Computed values

We ran mBEEF on a Fe substitutional on In (site 3 of 4) in In4NP2As (P1) (1 in 16) (remark: doubtful: it includes the strain energy of another functional's geometry) and found that its substitution energy is 1.40 eV.